DFT results

| formula | symmetry | case | theory | surface energy γ [J m⁻²] |
|---|---|---|---|---|
| Hf2In | I4/mcm | (101) surface | r²SCAN+rVV10 | 1.76 |